Simulation summary

monoclinic BiSbTe₃ (P2/m, monoclinic), Zn atom occupying a Sb lattice site, atomically ordered alloy
functional: r²SCAN+rVV10
nearest-neighbour distance d_NN of Zn (neighbour: Te), charge -1: 2.59 Å
zinc displacement from the lattice site in the -1 charge state: 1.16 Å